DFT results

Formula & Symmetry & System & Theory & Result \\
\hline
monoclinic Tl$_{3}$AgTe$_{2}$ (110) surface & No. 14 & - & r2SCAN+rVV10 & ionisation energy 4.46 eV \\
tetragonal NiAgIn$_{4}$ & No. 125 & slab: large & RPBE & RPBE adsorption energy of H 0.168 eV \\